DFT results

Ca3LaFe4C4 (space group I4mm) by DFT-PBEsol => DOS within ~0.4 eV of E_F 0.771 states/eV per atom, Voigt–Reuss–Hill shear modulus 41.90 GPa, VRH Young's modulus 102.7 GPa, max. Γ phonon freq. (computed cell) 628.2 cm-1, mixing energy relative to CaFeC and LaFeC in the P4/nmm structure 10.40 meV/atom, polycrystalline Poisson's ratio ν (Hill average) 0.226